First-principles data

We ran r2SCAN+rVV10 on an adatom of K on free-standing monolayer h-BN (remark: a further charge may be stable) and found that its most stable charge state for E_F at midgap is 1 e.

We ran r2SCAN+rVV10 on an adatom of S on free-standing monolayer 2H-MoTe2 and found that its most stable charge state for E_F at midgap is 0.00 e.